Calculated properties

At the HSE06 level, cubic spinel Fe2CoO4 shows a largest spin moment on one atom of 4.069 μB.